{"formula": "Ba2O8TiZr2", "sg": "Cm, no. 8", "xc": "the study of doping limits (r²SCAN, against HSE06's band edges)", "VBM-referenced Fermi energy at the hole-doping limit [eV]": 1.22, "n-type doping limit (E_CBM − EF) [eV]": -0.01}
{"formula": "Zr4Mn3Fe3Ni2", "sg": "P-6m2", "case": "element: Mn, temperature: 1200, vacancies: 2", "xc": "PET-OMat, by classical dynamics", "Ea for Mn diffusion (2% Mn-site vacancies, uMLIP-MD) [eV]": 0.67}
{"formula": "AuCa2ClO2", "sg": "R-3m, no. 166", "case": "(0001) facet, another termination", "xc": "r2SCAN meta-GGA", "remark": "may be polar", "surface energy σ [J/m2]": 1.76}
{"formula": "OsRu3Si2Zr2", "sg": "R3m, no. 160", "case": "(11-20) facet", "xc": "r2SCAN meta-GGA", "workfunction [eV]": 4.06}